RPBE+D3 predicts that antiperovskite Ca3SnO (Pm-3m) (+2.25% uniaxial strain along [001]) has a uniaxial stress (+ tensile, − compressive) of 1.815 GPa.